formula; case; functional; remark; result
O vacancy with 2 La substituting for 2 neighboring Hf near the a-HfO2/a-SiO2 interface; 2.7 Å deep in a-HfO2, measured from interface 1; r2SCAN meta-GGA; "one site in one model; one charge is only metastable; the glass itself may hold the carrier; includes a wider rearrangement of the stack; the same calculation in HSE06 missed its lab check"; -1/-2 CTL referenced to the VBM of amorphous HfO2 4.56 eV
O vacancy near the amorphous HfO2/amorphous Al2O3 interface; 1.9 Å deep in a-Al2O3, measured from interface 1; TASK; "one site in one model; a metastable level in HSE06; the same calculation in HSE06 missed its lab check"; +1/0 CTL referenced to the VBM of amorphous HfO2 3.27 eV